First-principles data

rhombohedral BiAlO₃, gap: HSE06, wavelength: 589, thickness: 500
functional: r²SCAN with spin-orbit coupling, by independent particles and with the shift to HSE06's gap
polarization anisotropy of the absorption onset with spin-orbit coupling: 0.00 eV
absorption coefficient α at λ = 589 nm (SOC included): 0 per μm
upper limit of solar power conversion efficiency (PCE) for a 500 nm film with SOC included: 0.8 %
high-frequency dielectric constant in the independent-particle approximation with spin-orbit coupling: 5.64
V_d (with SOC): 16.8